| crystal | symmetry | system | method | remark | ²⁷Al Fermi contact coupling A_iso [MHz] | ²⁷Al dipolar hyperfine coupling b (A_∥ = a_iso + 2b) [MHz] |
|---|---|---|---|---|---|---|
| wurtzite AlN | P63mc | Be on Al's site next to Mg on Al's site, charge -1, spin 1/2, about Cs symmetry, nucleus: Al with 4 N at 1.87 to 1.90 Å, 1.9 Å from the atom with the most spin, mean of 2 alike | DD-PBE0 on HSE06 geometries | the isotropic part lacks core polarization | -25.6 | 0.81 |
| θ-Al₂O₃ | C2/m | Al monovacancy next to the H interstitial (V_{Al}–Hᵢ), charge -1, spin 1/2, on the Al site with 4 O at a mean 1.77 Å, about Cs symmetry, nucleus: Al with 6 O at 1.87 to 1.97 Å, part of the defect, 3.56 Å from the atom with the most spin | HSE06 hybrid DFT | the isotropic part lacks core polarization | -0.53 | 0.43 |